Computed values

[PBEsol ΔSCF on r²SCAN+rVV10 geometries] clean Ge(100)-p(2×2) with buckled dimers, Mg atom (bonded to 7 C, and to Ge of the surface) of intact adsorbed MgCp2, adsorption density 0.78 nm⁻² (remark: its lab check passed, but had no case like this; partly dissociated, with a bond stretched by over 18%; its calibration, in a metal, may not carry over): core-level Mg 2p3/2 binding energy (from the vacuum level of the adsorbate-free surface, calibrated to one measured line) = 55.04 eV
[r²SCAN ΔSCF on r²SCAN+rVV10 geometries] bare MgO(100), surface Mg atom (bonded to 5 O, and to Cl of the adsorbate; 0.1 Å above the adsorbate-free surface's top heavy atom) beside the adsorbed product of the step TiCl4 → TiCl3* + Cl*, coverage 0.71 per nm² (remark: its lab check passed, but had no case like this; its calibration, in a metal, may not carry over; the product may have lower forms): core-level Mg 2p3/2 binding energy (from the vacuum level of the adsorbate-free surface, calibrated to one measured line) = 53.94 eV